First-principles data

Task: estimate the PBEsol on HSE06 geometries result for the (C_O + Ga_Si) complex in α-quartz silica (charge -1, spin 1, about C1 symmetry, nucleus: O with 2 Si at 1.60 to 1.63 Å, 2.79 Å from the atom with the most spin).
Answer: ¹⁷O isotropic hyperfine coupling constant -6.40 MHz, anisotropic ¹⁷O hyperfine coupling constant b (A∥ = a + 2b) -2.06 MHz, ¹⁷O quadrupolar coupling constant CQ -4.57 MHz and net spin within the atom's Voronoi cell 0.032 electrons